Within HSE06 on r²SCAN+rVV10 geometries, 2L SnSe2 with antiparallel AbC-AcB stacking order (at +4% biaxial strain, sites lettered from the bottom, anions in capitals) (remark: not checked against measurements) is found to have an atom-averaged electrostatic potential of the upper layer minus that of the lower layer of 28.5 mV.

Within rev-vdW-DF2 with spin-orbit coupling, 2L PtS2 with antiparallel AbC-AcB stacking order (under a vertical pressure of 2 GPa, sites lettered from the bottom, anions in capitals) (remark: not checked against measurements) is found to have an atom-averaged electrostatic potential of the upper layer minus that of the lower layer of 129.5 mV.

an α-In2Se3 vdW bilayer stacked AbBcA BaCcB with fourfold coordination in the two outer cation planes (under a vertical pressure of 0.5 GPa, sites lettered from the bottom, anions in capitals) was studied in rev-vdW-DF2 with spin-orbit coupling (remark: not checked against measurements; a layer's own planes slip at some shifts, so it may keep its form only by symmetry), where its atom-averaged electrostatic potential of the upper layer minus that of the lower layer equals 38.8 mV.

Within HSE06 on r²SCAN+rVV10 geometries, parallel bilayer InSe with AbbA BccB stacking (under a vertical pressure of 1 GPa, sites lettered from the bottom, anions in capitals) (remark: not checked against measurements) is found to have an atom-averaged electrostatic potential of the upper layer minus that of the lower layer of -1.4 mV.

Within rev-vdW-DF2 with spin-orbit coupling, 2L HfSe2 with antiparallel AbC-AcB stacking order (under a vertical pressure of 8 GPa, sites lettered from the bottom, anions in capitals) (remark: not checked against measurements) is found to have an atom-averaged electrostatic potential of the upper layer minus that of the lower layer of 70.4 mV.

rhombohedral-stacked bilayer BN (Ab Bc from bottom to top) (at -2% biaxial strain, sites lettered from the bottom, anions in capitals) was studied in rev-vdW-DF2 with spin-orbit coupling (remark: not checked against measurements), where its atom-averaged electrostatic potential of the upper layer minus that of the lower layer equals 117.5 mV.

Within rev-vdW-DF2 with spin-orbit coupling, AcBbA BcCaB-stacked bilayer In2S3 (α-In2Se3 structure) with the tetrahedral sides facing each other (sites lettered from the bottom, anions in capitals) (remark: not checked against measurements; a layer's own planes slip at some shifts, so it may keep its form only by symmetry) is found to have an atom-averaged electrostatic potential of the upper layer minus that of the lower layer of 9.9 mV.

2L PtSe2 with antiparallel AbC-AcB stacking order (sites lettered from the bottom, anions in capitals) was studied in rev-vdW-DF2 with spin-orbit coupling (remark: not checked against measurements), where its atom-averaged electrostatic potential of the upper layer minus that of the lower layer equals 76.2 mV.